DFT results

rhombohedral dibismuth tritelluride | r2SCAN+D3 | NAC-corrected ω_max at Γ: 146 1/cm